compound, symmetry, case, functional, remark, result
Ba2HfO4, "I4/mmm, No. 139", "(001) surface plane, 13.3 Å film", DFT-PBEsol, "doubtful: the cell, or its vacuum, may be too small for this result", CBM depth below vacuum 0.86 eV
Nb2S, "C2/m, No. 12", "(100) surface plane, 13.6 Å film", PET-OMat-S (machine-learned potential), -, surface energy σ 0.95 J/m^2
Ga4AlAs5, "I-4m2, No. 119", "arsenic-site tellurium (site 1 of 3), 1 in 15", PET-OMat-S+D3(BJ) (machine-learned potential), -, energy of substitution 0.52 eV
Li3LaAt6, "C2, No. 5", "neutral lithium vacancy defect (site 2 of 3), 30-atom cell, from the pure elements", DFT-PBEsol, -, defect formation energy 2.89 eV
CaBe2Ge2-type SrPd2Sb2, -, "(100) surface plane, 13.9 Å film", MS-B86bl, -, mean density of states in a window of roughly ±0.2 eV centred on EF 0.463 states/eV per atom
AcHO2, "P21/m, No. 11", "(010) surface plane, 12.2 Å film", DFT (LDA), -, CBM depth below vacuum 1.59 eV
Cu2InAlS4, I-42m, -, DFT (r2SCAN), -, length of lattice vector a 5.414 Å; cell parameter along the c axis 10.73 Å; crystallographic density Dx 4.192 g/cc; average distance from each atom to its closest neighbor 2.304 Å; separation of the closest pair of atoms 2.267 Å
Zn3SeTe2, P63mc, "(10-10) surface, 3.6 Å film", DFT-PBEsol, -, theoretical VBM–CBM gap 1.91 eV
ScCuSSe, "C2/m, No. 12", -, vdW-DF3-opt1, -, CBM effective mass 1.04 mₑ
CsRbPdH4, "I-4m2, No. 119", -, DFT (r2SCAN), -, enthalpy of formation -0.34 eV per atom
wolframite InTaO4, -, -, HSE06@PBE, -, theoretical VBM–CBM gap 5.47 eV
FeCuO3, "R-3, No. 148", "(0001) surface plane, 18.2 Å film", r²SCAN+rVV10, not the ground state; doubtful: it includes the strain energy of another functional's geometry, surface energy σ 0.83 J/m^2
NbPdGe, "Pnma, No. 62", -, DFT-PBEsol, -, mean density of states in a window of roughly ±0.4 eV centred on EF 0.597 states/eV per atom; isotropic shear modulus μ (Hill approximation) 69.26 GPa; E_VRH 186.0 GPa; highest zone-center phonon frequency of the computed cell 271.3 cm-1; Hill-averaged Poisson ratio 0.343; aggregate compressional wave velocity VP 5.471 km s⁻¹
MgCd2SSe2, "Immm, No. 71", "(010) surface plane, 11.0 Å film", HSEsol, -, theoretical Eg (direct) 1.695 eV
Ca3Pd4Bi2, "C2/m, No. 12", "(110) surface plane, 8.4 Å film", HSEsol+SOC, -, mean density of states in a window of roughly ±0.2 eV centred on EF 0.342 states/eV per atom
La2Rh4AlGe3, "P-4m2, No. 115", "neutral rhodium vacancy defect (site 1 of 3), 30-atom cell, from the pure elements", DFT (r2SCAN), -, defect formation energy 1.92 eV